diamond(111), with one H on each top C atom, after replacing 18.3 H per nm² by Cl, removal of one surface atom as CCl(g), periodic surface cell, 0.88 nm² in area
functional: RPBE//r²SCAN+rVV10
remark: not checked against measurements; a rebuilt layer, which a real surface needn't reach; an upper bound
removal energy (at the easiest site found, with any ligands taken from the surface): 9.69 eV

H-saturated 4H-SiC(000-1) (one H on each topmost C) after 8.1 H/nm² of adsorption, removal of one surface atom as CH4(g), periodic surface cell, 0.98 nm² in area
functional: r²SCAN+rVV10
remark: not checked against measurements; a rebuilt layer, which a real surface needn't reach; an upper bound; on the hexagonally stacked one of this polytype's two terraces
removal energy (at the easiest site found, with any ligands taken from the surface): 1.10 eV